Computed values

antimony at the Σ5 (001) twist grain boundary in face-centered cubic copper, solute at its minimum-energy site, area per solute 0.64 nm² by r2SCAN meta-GGA -> shortest Sb-Cu distance from the solute 2.69 Å, Bader charge of the Sb solute 0.07 e, Voronoi volume of the Sb solute 14.3 Å³